With DFT (PBEsol), we obtain for an Ag$_\text{Rh}$ center in Sc$_{3}$Rh$_{2}$In$_{3}$ intermetallic (P-62m) (substitution level 1/6) a density of states within about 0.4 eV of the Fermi level of 0.599 states/eV per atom.
With DFT (PBEsol), we obtain for RhSn2 (Fm-3m) a density of states within about 0.4 eV of the Fermi level of 0.389 states/eV per atom.
Calculations on Mg2HfPd9 (P4/mmm) with BEEF-vdW yield a density of states within about 0.4 eV of the Fermi level of 0.771 states/eV per atom.
Calculations on ScNiGa$_{2}$ intermetallic (Cmcm) with hybrid DFT (HSE06) yield a density of states within about 0.4 eV of the Fermi level of 0.316 states/eV per atom.
Calculations on a Rh$_\text{Nb}$ center in Nb$_{3}$Se$_{4}$ (niobium selenide) (P6$_{3}$/m) (substitution level 1/12) with r2SCAN+SOC yield a density of states within about 0.4 eV of the Fermi level of 0.403 states/eV per atom.
With hybrid DFT (HSE06), we obtain for a V$_\text{Te}^{0}$ center in Sc$_{6}$PtTe$_{2}$ (scandium platinum telluride) (P31m) (27-atom host supercell) a density of states within about 0.4 eV of the Fermi level of 0.789 states/eV per atom.
With hybrid DFT (HSE06), we obtain for a Cd$_\text{Zr}$ center in B1 ZrC (dopant: Cd, 12.5%) a density of states within about 0.4 eV of the Fermi level of 0.238 states/eV per atom.
Calculations on ordered ZrNbFe$_{2}$As$_{0.5}$P$_{1.5}$ (Pm) with DFT (PBEsol) yield a density of states within about 0.4 eV of the Fermi level of 0.675 states/eV per atom and an energy of mixing from ZrNbFe2P2 and ZrNbFe2As2 in the Pmn21 structure of 5.175 meV/atom.
With MS-B86bl, we obtain for PtBiS (platinum bismuth sulfide) (P2$_{1}$3) a density of states within about 0.4 eV of the Fermi level of 0.437 states/eV per atom.
With DFT (PBEsol), we obtain for Se substituting for S (site 3 of 5) in MgPb2Sn2S5 (R3m) (1 in 15) a density of states within about 0.4 eV of the Fermi level of 0.049 states/eV per atom.
Calculations on a Ni$_\text{Si}$ center (9-fold site) in Ta$_{5}$Si$_{3}$ (tantalum silicide) (Fmmm) (substitution level 1/12) with DFT (PBEsol) yield a density of states within about 0.4 eV of the Fermi level of 0.327 states/eV per atom.
With mBEEF, we obtain for a Pb$_\text{Al}$ center in CaPt$_{2}$AlGe (calcium platinum aluminum germanide) (P4/nmm) (dopant: Pb, 10%) a density of states within about 0.4 eV of the Fermi level of 0.510 states/eV per atom.